Crystal & Space group & System & Method & Remark & Result \\
\hline
Co3 Fe3 Pt2 & Pmmm, no. 47 & [100] axis strained uniaxially by +1.5% & LDA & - & net magnetization 1.59 Bohr magnetons per atom \\
B4 O12 V3 Y1 & R32, no. 155 & - & r2SCAN & - & net magnetization 0.10 Bohr magnetons per atom \\
Ge1 S4 Sc2 & - & 2D form & PBE & doubtful & electron affinity (EA) 5.97 eV \\
PtSSe & - & sheet, +2.4% biaxial strain in its plane & HSE06@PBE & - & calculated band gap Eg 2.03 eV \\
Zr2NbCN2 & Pm & - & MACE-MPA-0 (machine-learned potential) & - & compression modulus 230 GPa \\
Al2 Bi1 O6 V1 & R3, no. 146 & - & PBE & - & average volume per atom 10.6 Å^3/atom \\
S1 Se1 Zr1 & - & 2D form & LDA & - & harmonic mean of the directional hole effective masses 0.187 m_e; average in-plane Young's modulus Y2D 70.99 N/m \\
CoPdCu & P-3m1 & +0.75% biaxial strain in the (0001) plane & PW91 & - & mean density of states in a window of roughly ±0.2 eV centred on EF 0.940 states/eV per atom; spin polarization near the Fermi level -63.45 %; largest atomic spin magnetic moment 1.788 Bohr magnetons \\
Zn2SSe & P63mc & - & PBE+D3(BJ) & - & enthalpy of formation -0.76 eV atom⁻¹ \\
ThPt2 & Fd-3m & - & r2SCAN & - & VRH Poisson's ratio 0.328; isotropic aggregate VP 4.019 km s⁻¹; isotropic aggregate VS 2.033 km s⁻¹; elastic Debye temperature θD 250.9 K \\
As4 Co3 Ni3 P2 & Cm, no. 8 & biaxially strained by +1.6% in the (010) plane & PBE & - & mean density of states in a window of roughly ±0.4 eV centred on EF 0.483 states/eV per atom \\
ordered Si2.5Ge0.5C2 & R3m, no. 160 & - & PET-MAD-S 1.6 (machine-learned potential) & - & lowest ω_opt(Γ) (< 0 if imaginary) 47.16 1/cm \\
Li2 Nb1 S6 Ta1 & R3, no. 146 & - & PBEsol & - & harmonic mean of the directional hole effective masses 0.706 m_e \\
Ge2 Hf1 O8 Si1 & C2/m, no. 12 & - & SevenNet-0+D3(BJ) (machine-learned potential) & without LO-TO splitting & highest phonon wavenumber at q = 0 (without LO–TO splitting) 812 1/cm \\
C5 Pb1 Si4 & I-4, no. 82 & - & HSE06@PBE & - & calculated smallest valence-to-conduction band gap at the same k-point 3.221 eV \\
Mg3 Pt2 & P63/mmc, no. 194 & - & PBEsol & - & enthalpy of formation -0.53 eV atom⁻¹ \\